When the Y_C defect in 4H-SiC in P6_3mc (4H, C k site, +3 charge state, off-center Y, resembling a vacancy–interstitial pair, free-carrier scattering neglected, defect concentration 1×10²⁰ cm⁻³) is calculated with r²SCAN + T-matrix and Boltzmann transport (remark: this method missed its lab check on dopants that give free carriers; the defect's scattering is probably a little low), the κ_lat perpendicular to c at 300 K is 126 W m⁻¹ K⁻¹ and the κ_ph(300 K) along c is 122 W m⁻¹ K⁻¹.